compound & symmetry & case & theory & remark & result \\
\hline
α-Al2O3 & R-3c & Ga on Al's site next to Zn on Al's site, charge +1, spin 1, about C1 symmetry & r2SCAN on HSE06 geometries & HSE06, which gave the structure, may spread the hole too far & total net spin on aluminum atoms -0.03 electrons; total net spin on gallium atoms 0.00 electrons; total net spin on oxygen atoms 1.85 electrons; total net spin on zinc atoms 0.18 electrons \\
gas-phase dissociation Rh(iPr-amd)(C2H4)⁺ → Rh(C2H4)⁺ + iPr-amd & - & iPr-amd: N,N'-diisopropylacetamidinato & ωB97M-V//ωB97X-D3(BJ) & not checked against measurements & E_diss at 0 K 3.79 eV \\
the reaction Si2H6* → SiH3SiH2* + H* on Si-terminated tetragonal MoSi2(112) precovered with 8.1 Cl per nm² & - & 1.24 nm² cell & harmonic transition-state theory on RPBE//rev-vdW-DF2 & the layer has a lower arrangement that the search missed; the saddle has no imaginary mode on a rigid slab; the surface itself rearranges; the layer rearranges into a higher form than its reference, and a lower one may exist; may include a further rebuilding of the surface & base-10 logarithm of the reaction probability per incident gas molecule at 300 °C, if not blocked by the layer -19.2 \\
tetragonal InAu2Lu2 & #127 & - & HSE06 hybrid DFT & not checked against measurements; the lattice has imaginary phonons at 295 K in one or more functionals & Fermi surface area (both spin channels included) 18.7 Å⁻²; average carrier speed at the Fermi level 7.09 ×10⁵ m/s; N(EF) 0.421 states/(eV atom) \\
an α-In2Se3-type monolayer of Al2S2Se (S-Al-S-Al-Se from the bottom) & - & the polar form is the one with its fourfold metal below, in a form with sixfold metals and the middle anion centred (AbCaB), on the polar form's lattice & DFT (PBEsol) & not checked against measurements & energy relative to the polar form 208.21 meV per 5-atom cell \\
c-Ge (Fd-3m) containing 1.4×10²¹ Cd atoms per cm³ on lattice sites (3.12 at.%) & - & periodic array of neutral dopants, at the undoped r2SCAN lattice, no spin-orbit coupling, conduction band edge taken at L & LAK on r2SCAN geometries & not checked against measurements & Ec(Γ) − E_CBM in the undoped host 0.032 eV; shift of the Γ-point conduction band valley relative to EC after doping -0.004 eV; EΔ − E_CBM (undoped, valley at k = 0.81 kX) 0.301 eV; (EΔ − Ec)_doped − (EΔ − Ec)_undoped for the conduction valley at k = 0.81 ΓX 0.016 eV \\
one Zn_N substitutional defect at 4.8 Å depth under the ε-TaN(10-11) surface with N termination & - & - & BEEF-vdW on rescaled rev-vdW-DF2 geometries & the same calculation in rev-vdW-DF2 missed its lab check on pure metals & substitutional formation energy of Zn on the N site relative to bulk Zn and NH3(g) − 3/2 H2 7.28 eV \\
reaction Cu(P(CH3)3)(Cp)* → Cu(P(CH3)3)* + (Cp)* on Al-terminated θ-CuAl2(001) precovered with 21.9 Cu per nm² & - & 1.83 nm² cell & optB88-vdW//rev-vdW-DF2 & the same calculation in rev-vdW-DF2 missed its lab check on clean surfaces' barriers; the layer has a lower arrangement that the search missed; the saddle has no imaginary mode on a rigid slab; the layer is metastable & apparent activation energy relative to the gas-phase reactant -2.74 eV; difference in gas-referenced transition-state energy between the covered and clean surfaces (covered − clean) -0.83 eV \\